DFT results

With vdW-DF-C09, we obtain for the (001) ZrTiN surface (space group C2/m, No. 12) (film 14.8 angstroms in thickness) (remark: doubtful: it includes the strain energy of another functional's geometry) a surface energy of 2.23 J/m2.
Calculations on the (010) W7Ag surface (space group Cmmm, No. 65) (film 8.9 angstroms in thickness) with r2SCAN meta-GGA yield a surface energy of 3.06 J/m2.
With r²SCAN+rVV10, we obtain for the (010) LaCuO3 surface (space group Ama2, No. 40) (film 12.7 angstroms in thickness) a surface energy of 1.22 J/m2.
With PET-OMat-S (machine-learned potential), we obtain for the (010) surface of lithium azide (LiN3) (space group C2/m) (11.5 Å film) a surface energy of 0.14 J/m2.
With DFT-LDA, we obtain for the (10-10) wurtzite boron phosphide surface (film 11.0 angstroms in thickness) (remark: doubtful: it includes the strain energy of another functional's geometry) a surface energy of 1.77 J/m2.
Calculations on the (001) surface of CsAuTeSe2 (space group C2/c) (10.9 Å film) with HSE06 hybrid DFT yield a surface energy of 0.07 J/m2.
With GGA-PBEsol, we obtain for a (101) slab of tricalcium aluminate (Ca3Al2O6) (space group I4/mmm, No. 139) (film 3.6 angstroms in thickness) a surface energy of 1.01 J/m2.
With TM, we obtain for the (0001) surface of HfPd3 (space group R-3m) (11.5 Å film) (remark: doubtful: it includes the strain energy of another functional's geometry) a surface energy of 2.01 J/m2.
With r²SCAN+SOC, we obtain for the (110) Cu2SnS2Se surface (space group Cmc2_1, No. 36) (film 11.6 angstroms in thickness) a surface energy of 0.44 J/m2.
Calculations on the (100) surface of AgSbS2 (space group P4mm) (5.5 Å film) with MACE-MPA-0 (machine-learned potential) yield a surface energy of 0.08 J/m2.
With DFT-LDA, we obtain for the (110) Y2ZnIn surface (space group Fm-3m, No. 225) (film 7.7 angstroms in thickness) (remark: doubtful: it includes the strain energy of another functional's geometry) a surface energy of 1.19 J/m2.
With vdW-DF2, we obtain for the (110) Ni2Ge3O8 surface (space group C2/m, No. 12) (film 4.9 angstroms in thickness) (remark: doubtful: it includes the strain energy of another functional's geometry) a surface energy of 1.18 J/m2.
Calculations on the (110) LiBa2RuO6 surface (space group Fm-3m, No. 225) (film 8.5 angstroms in thickness) with optB88-vdW (remark: doubtful: it includes the strain energy of another functional's geometry) yield a surface energy of 0.99 J/m2.
With r2SCAN meta-GGA, we obtain for the (010) YPtAl surface (space group Pnma, No. 62) (film 4.4 angstroms in thickness) a surface energy of 1.54 J/m2.
With r2SCAN meta-GGA, we obtain for the (100) Sr2MgRhO6 surface (space group I4/m, No. 87) (film 8.3 angstroms in thickness) (remark: not the ground state) a surface energy of 1.28 J/m2.
With r²SCAN+rVV10+SOC, we obtain for the (110) Rh5Cu surface (space group P4/mmm, No. 123) (film 5.7 angstroms in thickness) a surface energy of 2.87 J/m2.
Calculations on the (110) TiRuFeGe surface (space group F-43m, No. 216) (film 10.4 angstroms in thickness) with r2SCAN meta-GGA (remark: doubtful: the cells may be in different spin or electronic states, so their differences needn't come from the stated change) yield a surface energy of 2.48 J/m2.
With PBEsol+D3, we obtain for the (11-20) MgCd2S2Te surface (space group P3m1, No. 156) (film 10.6 angstroms in thickness) (remark: doubtful: it includes the strain energy of another functional's geometry) a surface energy of 0.53 J/m2.
With rev-vdW-DF2, we obtain for the (101) TaPd5Al4 surface (space group P4/mmm, No. 123) (film 11.6 angstroms in thickness) (remark: doubtful: it includes the strain energy of another functional's geometry) a surface energy of 2.03 J/m2.
With GGA-PBEsol, we obtain for the (10-10) NiAs-type nickel polonide surface (film 7.2 angstroms in thickness) a surface energy of 0.62 J/m2.
Calculations on the (10-10) Sr2YS3 surface (space group P-3m1, No. 164) (film 10.5 angstroms in thickness) with HISS (remark: doubtful: it includes the strain energy of another functional's geometry) yield a surface energy of 0.86 J/m2.
With GGA-PBEsol, we obtain for the (110) AgAuSn surface (space group F-43m, No. 216) (film 9.0 angstroms in thickness) a surface energy of 0.76 J/m2.
Calculations on a (110) slab of cadmium germanium nitride (CdGeN2) (space group I-42d, No. 122) (film 6.9 angstroms in thickness) with r²SCAN+D3(BJ) yield a surface energy of 1.87 J/m2.
With r2SCAN meta-GGA, we obtain for the (10-10) MgYNi2Ga2 surface (space group P-3m1, No. 164) (film 7.2 angstroms in thickness) a surface energy of 1.58 J/m2.